ferroelectric orthorhombic ZrO2, +2.4% [100] uniaxial strain, lateral dimensions fixed | rigid-ion Morse (force field) | energy relative to the unstrained cell 10.11 meV/atom | uniaxial stress, positive in tension 11.33 GPa
WMoS2Te2, free-standing 2D crystal, biaxial in-plane strain ε = +2.4% | PBEsol | energy relative to the unstrained cell 13.63 meV/atom | mean in-plane stress, positive in tension 2.887 N/m
W2Se3S, free-standing 2D crystal, biaxial in-plane strain ε = +0.5% | SevenNet-0 (machine-learned potential) | energy relative to the unstrained cell 0.671 meV/atom | mean in-plane stress, positive in tension 0.682 N/m
Ge3Si3N8 (space group #9), +1.2% (001) biaxial strain | PBE | energy relative to the unstrained cell 4.054 meV/atom | mean in-plane stress, positive in tension 4.678 GPa
Al3InP4 (space group #38), uniaxial strain ε = +2.25% along [100] | GFN1-xTB (tight binding) | energy relative to the unstrained cell 2.990 meV/atom | uniaxial stress, positive in tension 1.840 GPa
Al2GeSiO7 (space group #8), +1% equibiaxial strain in (001), other strain components zero | SevenNet-0 (machine-learned potential) | energy relative to the unstrained cell 2.145 meV/atom | mean in-plane stress, positive in tension 3.105 GPa
Mg2Cd4ZnHgTe8 (space group Imm2), +1% biaxial strain in the (001) plane | CHGNet 0.3.0 (machine-learned potential) | energy relative to the unstrained cell 0.231 meV/atom | mean in-plane stress, positive in tension 0.116 GPa
RbBr (space group Pm-3m), +2% biaxial strain in the (001) plane, other dimensions held | LDA | energy relative to the unstrained cell 4.154 meV/atom | mean in-plane stress, positive in tension 1.020 GPa
TiGeSiO6 (space group P2), -2% uniaxial strain along [010] | PBEsol | energy relative to the unstrained cell 1.258 meV/atom | uniaxial stress, positive in tension -1.157 GPa
Ca3Cu2O4Cl2 (space group #139), +1% (001) biaxial strain | PBEsol | energy relative to the unstrained cell 2.532 meV/atom | mean in-plane stress, positive in tension 2.837 GPa
TaMoC2 (space group P4/mmm), -2% uniaxial strain along [110] | PET-MAD-S 1.6 (machine-learned potential) | energy relative to the unstrained cell 8.849 meV/atom | uniaxial stress, positive in tension -13.49 GPa
FeCo9 (space group #38), uniaxial strain ε = -3% along [010] | EAM (force field) | energy relative to the unstrained cell 5.674 meV/atom | uniaxial stress, positive in tension -6.155 GPa